N vacancy close to the GaN(1-100)/SiO2 interface, 1.8 Å into the GaN from interface 2, at a site bonded to 4 Ga by HSE (remark: one site in one model; one charge is only metastable; the defect moves or rebonds away from this site; a charge may be bound only by the small cell; this method missed its lab check; includes rebonding) -> vertical charge transition level above the GaN VBM (charge +3 → +2) 2.23 eV, E_relax after vertical transition (+3 → +2) 2.95 eV, offset ΔQ of the potential energy minima in the configuration coordinate diagram, +3/+2 10.3 amu^½ Å